Calculated properties

formula, space group, case, theory, remark, highest zone-center phonon [cm-1]
Li3As, P63/mmc, +1% uniaxial strain along [0001], GGA-PBEsol, without LO-TO splitting, 453
CdMgS2, P3m1, -, PET-OMAD-S (machine-learned potential), without LO-TO splitting, 325
PbAs2O6, P-31m, -, PET-OMAD-S (machine-learned potential), without LO-TO splitting, 706
blue gold (AuIn2), -, "+3% biaxial strain in the (111) plane, other dimensions held", PET-MAD-S 1.6 (machine-learned potential), without LO-TO splitting, 102